compound, case, theory, remark, result
single Ru adatom on the W(100) surface, -, transition-state theory on RPBE with r2SCAN+rVV10's prefactor, "the same calculation in r2SCAN+rVV10 missed its lab check on barriers; the prefactor is assumed, and may be tenfold off", rate per path of exchange with a surface atom (25 °C) 1.6e-17 s⁻¹; rate per path of exchange with a surface atom (100 °C) 1.2e-11 s⁻¹; rate per path of exchange with a surface atom (250 °C) 5.7e-05 s⁻¹; rate per path of exchange with a surface atom (400 °C) 0.29 s⁻¹
reaction Ru(CH3C(O)CC(CH3)O)(acac)(CO)2* → Ru(acac)(CO)2* + CH3C(O)CC(CH3)O* on Al-terminated RuAl(100), acac: acetylacetonate, harmonic transition-state theory on rev-vdW-DF2, "this method missed its lab check on barriers; the barrier may be too low, as DFT didn't follow the whole path", "log10 of the backward rate constant in s⁻¹ (300 °C, per site at unit coverages) -0.9"
Ge dangling bond back-bonded to three O atoms near the GeO₂/Ge(001) interface, "3.7 Å into the amorphous GeO2 from interface 2, total charge 0, reaction: Ge-H + H2O → Ge-OH + H2", r2SCAN+rVV10 + transition-state theory with a kT/h prefactor, one path at one site in one model; the products have a lower arrangement; not checked against measurements, log10 of the zero-point-corrected reverse rate per second (at 125 °C) -7.4; log10 of the zero-point-corrected reverse rate per second (at 400 °C) 1.1
amorphous indium gallium zinc oxide with an atomic ratio of In:Ga:Zn = 1:3:2, "O atom (bonded to 1 Ga and 3 Zn; to 1 Ga and 2 Zn without the defect; 3.19 Å from the defect) at interstitial H (charge -1; as H on metal; nearest metals Ga at 1.6 Å, Ga at 2.4 Å, Zn at 2.4 Å, Ga at 2.8 Å and Zn at 2.9 Å)", HSE06 on r2SCAN geometries, such values missed their lab check; a learned potential made the glass; usually not the lowest form at this charge; includes a lasting rearrangement of the glass, quadrupole coupling C_Q of ¹⁷O 3.44 MHz
rutile-phase TiO₂ doped substitutionally with 1 Al in place of Ti and interstitially with 1 H per 8 formula units, "(110) film commensurately strained to a SnO₂ substrate, minimum-energy configuration among those examined, P1, ideal rutile axes ordered a ≤ b", LDA, the same calculation in PBEsol on the r2SCAN+rVV10 structure missed its lab check, optical permittivity along a 6.22; optical permittivity along b 6.04; optical permittivity along c 6.46
unsupported 6-cation-layer (100) slab cleaved from ferroelectric o-ZrO₂ (Pca21), "bare 1×2 slab, polar axis along c", one-shot HSE06 on r2SCAN+rVV10 orbitals and geometries, not checked against measurements; the k-mesh can miss a band edge, "electron affinity (from the bulk band edge, mean of both faces) 2.92 eV"
reaction of [Zn(H₂O)₆]²⁺ with C₃H₆NO₂⁻ in water to give [Zn(C₃H₆NO₂)(H₂O)₄]⁺ and 2 H₂O, "ligand, in any protonation state: L-alaninate", PBE0-D3(BJ)/SMD//B3LYP-D4 with no outer waters, the same calculation in ωB97M-V/SMD missed its lab check; the method's mean absolute error on like measurements is 8.8 log units, log10 of the binding constant at 25 °C 13.6
splitting of chemisorbed SiF₂I into adsorbed SiF₂ and an iodine adatom on Si-terminated TaSi₂(101̄2), -, harmonic transition-state theory on RPBE//rev-vdW-DF2, the surface itself rearranges, "log10 of the backward rate constant in s⁻¹ (300 °C, per site at unit coverages) 10.2"
a-TiO₂ (4.1 OH/nm²), "reaction Ru(tmm)(CO)3 → Ru(tmm)(CO)2* + CO (Ru(tmm)(CO)3 = tricarbonyl(trimethylenemethane)ruthenium) at a full inhibitor layer of (dimethylamino)trimethylsilane (bound by SiMe3(NMe2) + H* → SiC3H9* + C2H7N; 3.4 per nm²), less one molecule per cell,, 1.46 nm² surface unit cell, gas-phase pressure of 10 Pa", transition-state theory on ωB97M-V//r2SCAN+rVV10, not checked against measurements; one patch of a glass that a learned potential made; with estimated vibrations, log10 of the rate constant of the reaction from the adsorbed state in s⁻¹ (250 °C) -3.1
Al₂O₃/SiO₂ gate stack on Si(001), Al atom (bonded to 5 O at 1.73 to 2.13 Å; 0.2 Å into the amorphous SiO2 from the SiO2/Al2O3 interface nearest the channel's lower face) in a stack, PBEsol ΔSCF on HSE06 geometries, atoms' shifts narrowly missed their lab check; one small model of the interface; the frozen core made Al's shifts 12% off in test molecules; includes this model's interface dipole, core-level Al 2p binding-energy shift (relative to the mean line inside the amorphous Al2O3) 0.06 eV; initial-state part of the Al 2p shift (relative to the mean line inside the amorphous Al2O3) 0.11 eV; final-state (screening) part of the Al 2p shift (relative to the mean line inside the amorphous Al2O3) -0.05 eV
In-Ga-O in the amorphous phase (In:Ga at. ratio 3:1), "In atom (bonded to 4 O; to 5 O without the defect; 2.32 Å from the defect) at an O vacancy (charge +2; the missing O was bonded to 3 In; nearest metals In at 2.2 Å, In at 2.3 Å, In at 2.3 Å, In at 3.6 Å and In at 3.6 Å)", r2SCAN, "not checked against measurements; a learned potential made the glass; without the cell's charged background, about 0.2 eV higher per unit of positive charge; with the core hole its sign may differ", initial-state In 1s binding-energy shift (relative to its element's mean in the defect-free film) 0.13 eV; initial-state In 1s binding-energy shift (relative to the same atom without the defect) 0.45 eV
180° ferroelectric domain wall lying in the (112̄0) plane of wurtzite ZnSe, "armchair-type inversion domain boundary, (0001) biaxial strain +3%", r2SCAN+rVV10, not checked against measurements; small changes of the gap are unreliable, "theoretical band gap (of a single domain, on the supercell's k-mesh) 1.7 eV; theoretical band gap (with the walls, on the supercell's k-mesh) 1.7 eV; valence band edge relative to a single domain's 0.03 eV; conduction band edge relative to a single domain's 0.02 eV"